{"formula": "HfSi3C4", "sg": "R3m", "xc": "HSE06", "calculated band gap [eV]": 1.9}
{"formula": "Mg3SnO", "sg": "Pm-3m", "xc": "vdW-DF2", "remark": "without LO-TO splitting", "highest zone-center phonon [cm-1]": 277}
{"formula": "Cd3S2Se", "sg": "Immm", "case": "at 0.5 GPa", "xc": "HSE06", "calculated smallest direct gap [eV]": 0.702}
{"formula": "Li9BiSb2", "sg": "Immm", "xc": "r2SCAN", "remark": "doubtful: it includes the strain energy of another functional's geometry", "energy of mixing from Li3Sb and Li3Bi in the Fm-3m structure [meV/atom]": 1.232}
{"formula": "BaAuZnGa2", "sg": "I-4m2", "xc": "r2SCAN+SOC", "formation energy [eV/atom]": -0.5}
{"formula": "SnGeP2", "sg": "I-42d", "xc": "r2SCAN+SOC", "density of states within about 0.2 eV of the Fermi level [states/eV per atom]": 0.228}
{"formula": "HfV3S6", "sg": "R-3", "xc": "HSE03", "hole mass (harmonic mean over directions) [m_e]": 1.445, "shear modulus (Hill average) [GPa]": 29.93, "Young's modulus (Hill average) [GPa]": 72.93, "elastic constant C11 [GPa]": 72.09, "elastic constant C12 [GPa]": 21.17, "elastic constant C13 [GPa]": 24.54}
{"formula": "MoW3", "sg": "P2/m", "xc": "r2SCAN+D3(BJ)-ATM", "calculated band gap [eV]": 0.0}